| Formula | Symmetry | System | Method | Remark | Result |
|---|---|---|---|---|---|
| InGaZnO4 | No. 10 | Hg dopant on a Ga site (Hg_{Ga}), Ga and Zn ordered in rows, charge 0, spin 1/2, about Cs symmetry, nucleus: Ga with 5 O at 1.90 to 2.02 Å, 1.93 Å from the atom with the most spin | HSE06 | - | quadrupole coupling eQVzz/h of ⁶⁹Ga 16.9 MHz; field-gradient asymmetry η 0.11; net spin on the atom (in its Voronoi cell) -0.004 electrons; net s spin on the atom (in its PAW sphere) -0.002 electrons; net p spin on the atom (in its PAW sphere) -0.003 electrons |
| bare Mo(110) | - | ordered monolayer of the carboxylic acid C5H10O2 (R-COOH → RCOO* + ½ H2, R = butyl) | rev-vdW-DF2 | this kind of calculation missed its lab check; at one density or more, a carboxylate has bent over, and binds through its carbon too | packing density with the lowest energy per molecule (out of 3.58, 4.09 and 4.77) 3.58 molecules/nm² |
| Si-Si bond cleavage in SiH2(SiH3)-SiH3 (a cluster model of silicon) by F⁻ in aqueous solution | - | no further explicit waters, etchant at 1 mol/L | ωB97M-V/C-PCM//B3LYP-D4 | this method missed its lab check; with so few waters the separated reactants lie too high, so the etchant seems too reactive | Gibbs energy of the reactant complex relative to the separated reactants (25 °C) 15.5 kJ/mol; Gibbs energy of the product complex relative to the separated reactants (25 °C) 14.7 kJ/mol |
| single layer of MoS2 | - | one impact of a neutral 25 eV H atom, incident along the normal, aimed at a point 0.1 Å from the highest Mo atom, on a line that passes 1.77 Å from S at the top and 1.80 Å from S at the top, slab at 0 K, at the moment of the greatest force on the projectile | r2SCAN | not checked against measurements; one trajectory, not a mean | potential energy (relative to the slab at rest and the projectile far away) 24.51 eV |
| c-BN | - | P dopant on a B site (P_{B}), charge state q = 0 | PBEsol (partly with r²SCAN force constants) + T-matrix | not checked against measurements; from a small supercell, whose images affect the defect strongly | resonant phonon-scattering frequency 7.8 THz |
| α-cristobalite SiO2(101) with a single-silanol density of 4.9 nm⁻² | - | band of the O-H stretch of OH bonded to Si (2 modes per cell) at the reacting site before the step O-H* + GaMe3 → O-GaMe2* + CH4, slab model with a cell area of 1.6 nm² | PBEsol | not checked against measurements; rough, from few k-points | infrared intensity (per cell, summed over both in-plane directions) 790 km/mol |
| tetragonal P42/nmc phase of ZrO2 with 1.56% of the O sublattice left vacant without charge compensation | - | Zr32O63 supercell, cell shape and volume relaxed to zero stress | r²SCAN+rVV10 | this method missed its lab check | mean static permittivity (at fixed strain) 48.5; lowest principal static permittivity (at fixed strain) 18.4; middle principal static permittivity (at fixed strain) 62.3; highest principal static permittivity (at fixed strain) 64.8 |
| gaseous InMe2(OSiMe3) | - | name: dimethyl(trimethylsiloxo)indium | ωB97X-D3(BJ) | - | Hirshfeld charge on the In atom 0.68 e; Hirshfeld charge on each methyl ligand -0.15 e; Hirshfeld charge on the trimethylsiloxo ligand -0.37 e |
| reaction Mo(N(CH3)2)* + H* → Mo* + HN(CH3)2* on Mo/N-terminated β-Mo2N(001) | - | - | RPBE//rev-vdW-DF2 | the saddle is only one stage's, and another may be higher; DFT didn't follow the whole path | activation barrier from the separately adsorbed reactants 1.07 eV |
| an isolated pair of neutral Mg and Te atoms | - | lowest electronic state found, the interaction energy over the bare nuclei's repulsion | scalar-relativistic r²SCAN | not checked against measurements | screening function (0.6 Å apart) 0.0467; screening function (0.7 Å apart) 0.0339; screening function (0.8 Å apart) 0.0240; screening function (0.9 Å apart) 0.0168; screening function (1 Å apart) 0.0118; screening function (1.1 Å apart) 0.00848 |
| ZrCl4 adsorbed on fluorinated α-Al2O3(0001), with 15.3 bridging F per nm² | - | coverage 0.73 per nm², intact | r²SCAN+rVV10 | - | net Bader charge on the adsorbate 0.03 e; vacuum level shift on adsorption 0.06 eV |
| gaseous Mo(PF3)2⁻ | - | doublet, anion of: bis(trifluorophosphine)molybdenum | B2GP-PLYP-D3(BJ)//ωB97X-D3(BJ) | - | electronic energy of the quartet relative to the doublet 0.46 eV |